Calculated properties

Formula & Space group & Case & Functional & Remark & Result \\
\hline
trigonal Cs$_{3}$ClBr$_{2}$ & P-3m1 & - & vdW-DF3-opt2 & - & electron effective mass m* 0.38 m0 \\
rhombohedral Al$_{5}$Mn$_{2}$ & R-3m & Cr substitutional on Mn (CrMn), 1 of 8 replaced & HISS & - & near-Fermi-level density of states (DOS, window half-width ≈ 0.4 eV) 0.265 states/eV per atom \\
monoclinic TaCuSrS$_{4}$(110) slab & P2$_{1}$/m & film thickness 9.2 Å & r2SCAN+D3(BJ)-ATM+SOC & doubtful: it includes the strain energy of another functional's geometry & E$_{surf}$ 0.46 J/m² \\
triclinic Ga$_{4}$Ag$_{4}$Se$_{7}$S & P1 & - & SevenNet-0 (machine-learned potential) & - & cell volume per atom 25.4 Å³ per atom \\
orthorhombic Sn$_{4}$Ag$_{11}$Ni & Pmm2 & In substitutional on Ag (InAg) (site 1 of 7), 1 of 22 replaced & GGA-PBEsol & - & energy of substitution 0.32 eV \\
TaRhCoZn & I-4m2 & (100) surface, 4.0 Å film & GGA-PBEsol & - & E$_{surf}$ 2.43 J/m² \\
tetragonal MoWV$_{6}$ & P4/mmm & neutral vanadium vacancy defect (Va$_\text{V}$) (site 3 of 3), 32-site supercell & HSE06 hybrid DFT & - & near-Fermi-level density of states (DOS, window half-width ≈ 0.4 eV) 0.984 states/eV per atom \\
tetragonal PtRh$_{4}$Mg$_{5}$(110) slab & P4/mmm & film thickness 4.4 Å & HSE06 hybrid DFT & doubtful: it includes the strain energy of another functional's geometry & E$_{surf}$ 1.63 J/m² \\
tetragonal Sc$_{5}$Se$_{4}$S & I4/m & Te substitutional on Se (TeSe), 1 of 12 replaced & GGA-PBEsol & - & energy of substitution 1.24 eV \\
monoclinic Mo$_{2}$NbTa$_{4}$C$_{7}$ & Cm & W substitutional on Mo (WMo) (site 1 of 2), 1 of 6 replaced & MACE-MPA-0 (machine-learned potential) & - & energy of substitution 0.13 eV \\
MoWGe$_{4}$ & - & (110) slab, thickness ~9 Å, Ta replacing the outermost Mo atoms & HSE06 hybrid DFT & - & near-Fermi-level density of states (DOS, window half-width ≈ 0.2 eV) 0.494 states/eV per atom \\
MnAu4Ag & P4/mmm & (101) surface, 9.4 Å film & PBEsol+DMFT & not the ground state & highest long-lived on-site d-electron moment in the paramagnetic (PM) phase 4.045 Bohr magnetons; largest instantaneous d-electron local moment 4.110 Bohr magnetons \\